DFT results

MgCoGe2O6 (P-1, no. 2), at 600 kelvin | r2SCAN+U | cubic forces at classical thermal displacements percent of harmonic 22 | four phonon percent of heat carrying phonons scattering 7 | tunnelling percent of conductivity 12